Simulation summary

Compound, Symmetry, Case, Functional, Remark, Result
Ba2Ga2O5, "C2/m, monoclinic", -, DFT-HSE06, doubtful, direction-averaged hole mass mh (harmonic mean) 1.331 m0
Sn5Ge2Si3, "Imm2, orthorhombic", "neutral germanium vacancy (V_Ge) (site 1 of 2), 30-atom cell, from the pure elements", DFT-PBEsol, -, defect formation energy 0.35 eV
ZrPt2S6, "C2/m, monoclinic", -, HSE06+D3, -, a-axis lattice constant 13.39 Å; unit cell dimension b 3.566 Å; lattice parameter c 7.966 Å; volumetric mass density 6.118 g/cm3; mean nearest-neighbor separation 2.397 Å; conventional-cell β 106.0 deg
CsTlBr2, "R-3m, rhombohedral", "chlorine at the bromine position (Cl_Br), 1 in 14", DFT-r2SCAN, -, substitutional energy -0.23 eV
K2NaLiAg4I8, "P222, orthorhombic", -, HLE16, -, calculated band gap 3.05 eV
SrAuSbTe3 (010) surface, "P2_1/m, monoclinic", 8.8 Å film, DFT-r2SCAN, -, specific surface energy 0.26 J/m^2
aluminum monoselenide, -, ultrathin sheet, WC, -, ionization potential (IP) 5.29 eV
LaCu4AsP2, "P4/nmm, tetragonal", "neutral phosphorus antisite on the copper site (P_Cu), 32-atom cell", DFT-PBEsol, -, density of states N(E) averaged over approximately EF ± 0.4 eV 0.224 states/eV per atom
Cd2ZnS2Se, Cmc21, -, DFT-PBEsol, -, Hill-averaged shear modulus GH 20.53 GPa; isotropic Young's modulus in the Voigt–Reuss–Hill (VRH) scheme 55.58 GPa; νH 0.353; longitudinal wave speed cL in a polycrystal 4.247 km s⁻¹; transverse elastic wave velocity in the polycrystal 2.022 km s⁻¹; Debye temperature ΘD from the average sound velocity 235.2 K
YGe3, "Cmcm, orthorhombic", -, DFT-PBEsol, -, ΔEf -0.54 eV/atom
Sc6PtSeS, "P-6, hexagonal", -, DFT-PBEsol, -, ΔEf -1.05 eV/atom
MoRuGe, -, "thin film exposing the (11-20) face, about 8 Å thick (on the ordered crystal's own axes), with Pd for the outermost Ru", DFT-PBEsol, -, mean nearest-neighbor separation 2.523 Å; height difference Δz between the highest and lowest atoms 6.588 Å; separation between a replacement atom and the closest atom in the rest of the thin film 2.454 Å
B20 PtAl, P213, "Mg substituting for Al, 12.5% Mg", DFT-r2SCAN, -, density of states N(E) averaged over approximately EF ± 0.4 eV 0.311 states/eV per atom
Sn2Se3, R-3m, "sheet, 1 layer", mTASK, -, density of states N(E) averaged over approximately EF ± 0.2 eV 0.277 states/eV per atom
Ni5Cu (101) surface, "P4/mmm, tetragonal", 4.8 Å film, rMS-RPBEl, -, magnetic moment per atom 0.62 Bohr magnetons per atom
CsKCd2Sb2, P-3m1, "neutral Sb-on-Cd antisite, 24-atom cell", HLE17, "doubtful: the moment doesn't fit the electron count, so bands are partly filled on this k-mesh", total spin magnetic moment of the cell 0.637 Bohr magnetons; maximum spin magnetic moment on a single atom 0.151 Bohr magnetons
TlCNS (010) surface, "Pbcm, orthorhombic", 13.3 Å film, DFT-HSE06, -, calculated band gap 2.85 eV
Y4Pt4GaSn, "P4/m, tetragonal", -, TM, doubtful: it includes the strain energy of another functional's geometry, ΔEf -1.01 eV/atom
Zr2NbIn, -, "thin film exposing the (110) face, about 12 Å thick, with Al for the outermost In", DFT-r2SCAN, -, electron work function 4.19 eV
Ca3FeN3 (001) surface, "Cmcm, orthorhombic", 5.0 Å film, DFT-HSE06, -, magnetic moment per atom 0.43 Bohr magnetons per atom
lead monoxide, "Pnma, orthorhombic", "ultrathin sheet, 4 layers", LAK, -, electron affinity 2.31 eV
ZrSnPtS6, "Cm, monoclinic", "neutral zirconium vacancy (V_Zr), 36-atom cell", rVV10, -, total spin magnetic moment of the cell 0.000 Bohr magnetons; maximum spin magnetic moment on a single atom 0.428 Bohr magnetons
Ca3Mg2Al7 (100) surface, "C2/m, monoclinic", 13.8 Å film, DFT (LDA), -, density of states N(E) averaged over approximately EF ± 0.2 eV 0.437 states/eV per atom
Cr3Co, Pm-3n, "neutral Co vacancy, 32-atom cell", r2SCAN+rVV10, -, density of states N(E) averaged over approximately EF ± 0.4 eV 0.952 states/eV per atom; spin polarization near EF 3.35 %; total spin magnetic moment of the cell 17.19 Bohr magnetons; maximum spin magnetic moment on a single atom 1.427 Bohr magnetons
lithium tetraiodogallate, "I-4, tetragonal", "neutral gallium vacancy (V_Ga), 48-atom cell", DFT-r2SCAN, -, total spin magnetic moment of the cell 1 Bohr magnetons; maximum spin magnetic moment on a single atom 0.334 Bohr magnetons
GaMgBi2, "P4/mmm, tetragonal", -, DFT-HSE06, doubtful: it includes the strain energy of another functional's geometry, alloy formation enthalpy from the Pm-3m parent compounds GaBi3 and GaMg3 -64.29 meV/atom
IrGa2O6, "Pnnm, orthorhombic", -, DFT-PBEsol, without LO-TO splitting, highest-frequency Γ mode without LO–TO splitting 725 1/cm
NiAs-type PtSn, -, -, DFT (LDA), -, density of states N(E) averaged over approximately EF ± 0.4 eV 0.362 states/eV per atom
Hf2PdNiSi2, "R3m, rhombohedral", -, HISS, -, C33 303.2 GPa; C44 81.12 GPa; νH 0.283; longitudinal wave speed cL in a polycrystal 5.451 km s⁻¹; transverse elastic wave velocity in the polycrystal 2.998 km s⁻¹; Debye temperature ΘD from the average sound velocity 387.0 K
La2Ir4GaSi3, "C222, orthorhombic", "gadolinium at the lanthanum position (Gd_La), 1 in 6", DFT-PBEsol, -, density of states N(E) averaged over approximately EF ± 0.4 eV 0.550 states/eV per atom; spin polarization near EF -1.30 %; total spin magnetic moment of the cell 7.067 Bohr magnetons; maximum spin magnetic moment on a single atom 6.996 Bohr magnetons
TlMnAsI6, P312, "neutral I vacancy, 27-atom cell, from the pure elements", DFT-r2SCAN, -, defect formation energy 1.71 eV
TaMoN, "P4/nmm, tetragonal", "indium at the molybdenum position (In_Mo), 1 in 8", DFT-r2SCAN, -, a-axis lattice constant 3.066 Å; lattice parameter c 7.997 Å; mean separation between the doped site and its nearest neighbour (NN) 2.467 Å; per-atom volume change ΔV/V0 1.574 %